Calculated properties

| Formula | Symmetry | System | Theory | p-type Seebeck coefficient S (10¹⁹ cm⁻³, 900 K, AMSET) [μV/K] | Peak thermoelectric power factor (PF) for holes calculated with AMSET at 900 K [μW/(cm K²)] | Maximum p-type power factor along the best axis at 900 K from AMSET [μW/(cm K²)] | AMSET p-type PF_best/PF_worst at 900 K and the optimal doping for the best axis | Maximum p-type thermoelectric figure of merit at 900 K (assumed κ_L) |
|---|---|---|---|---|---|---|---|---|
| ScIn₃S₆ | I4₁/amd, no. 141 | temperature: 900, bands: hse06, carriers: holes, doping: 19 | AMSET without the carriers' screening of phonons (r2SCAN's bands fitted to HSE06's, with spin-orbit coupling) | 485 | 4.1 | 6.0 | 26.2 | 0.34 |